DFT results

Compound	Functional	Remark	Binding energy of the free neutral atom to the sheet (positive if bound) [eV]
B adatom on free-standing monolayer 2H-MoS₂	DFT-HSE06	the same atoms are lower as another defect; not checked against measurements	2.73